{"formula": "monoclinic C₆H₄CsNO₃", "sg": "P2₁/c", "xc": "r2SCAN+rVV10", "energy above the ground-state hull [meV atom⁻¹]": 153, "E_coh per atom [eV atom⁻¹]": 5.26, "density [g cm⁻³]": 2.48}
{"formula": "rhombohedral Sc₂HfZr₄", "sg": "R3m", "xc": "r2SCAN", "D(EF) [per eV per atom]": 0.97}
{"formula": "monoclinic Rh₆Pt", "sg": "C2/m", "xc": "r2SCAN", "elastic stiffness constant C46 [GPa]": 0.3}
{"formula": "Th3P4-type Nd₃S₄", "xc": "r2SCAN", "electric field gradient Vzz at S [×10²¹ V/m²]": 1.70, "electric field gradient asymmetry η at the sulfur nucleus": 0.00, "abs(CQ) for S [MHz]": 2.85, "highest nuclear quadrupole resonance frequency of sulfur [MHz]": 1.43}
{"formula": "monoclinic Y₂NiGe", "sg": "P2₁/m", "xc": "r2SCAN", "incompressibility [GPa]": 84}
{"formula": "Na3MnCr3Se8", "sg": "R-3m", "xc": "r2SCAN shifted to the HSE06 gap", "long-wavelength refractive index": 3.17, "ε∞": 10.0, "n at 589 nm": 3.41, "optical birefringence (λ → ∞)": 0.579, "optical anisotropy Δn (589 nm)": 0.579, "energy at which direct absorption first reaches 1 per micrometre [eV]": 0.79}
{"formula": "orthorhombic Y₂AlSb", "sg": "Amm2", "xc": "r2SCAN+rVV10", "maximum ρλ over the transport axes [×10⁻¹⁶ Ω m²]": 56.2}
{"formula": "monoclinic Rb₂U₂HfTe₆", "sg": "C2/m", "xc": "HSE06", "computed band gap [eV]": 0.56}
{"formula": "hexagonal Zr₃RhPd₂Al₃", "sg": "P-62m", "xc": "r2SCAN", "free-carrier plasma energy without interband screening [eV]": 3.41, "minimum unscreened ħω_p over polarizations [eV]": 2.02, "energy of the lowest-lying plasmon [eV]": 16.26, "−ε′/ε″ (633 nm)": 0.08, "solar absorptance at zero transmittance [%]": 44, "visible light transmission (VLT) through a 10 nm film [%]": 21}
{"formula": "AgGaAl2", "sg": "C2/c", "xc": "r2SCAN", "maximum ρλ over the transport axes [×10⁻¹⁶ Ω m²]": 8.89}
{"formula": "orthorhombic Zr₃Sn", "sg": "Cmcm", "xc": "r2SCAN", "elastic stiffness constant C44 [GPa]": 35.4, "elastic stiffness constant C55 [GPa]": 64.9, "elastic stiffness constant C66 [GPa]": 40.9}
{"formula": "cubic Au₁₂Ge", "sg": "Im-3", "xc": "r2SCAN", "imaginary dielectric function ε2 (interband only) at 0.5 eV": 124, "imaginary dielectric function ε2 (interband only) at 0.75 eV": 69, "imaginary dielectric function ε2 (interband only) at 1 eV": 53, "imaginary dielectric function ε2 (interband only) at 1.25 eV": 26, "imaginary dielectric function ε2 (interband only) at 1.5 eV": 17, "imaginary dielectric function ε2 (interband only) at 2 eV": 15}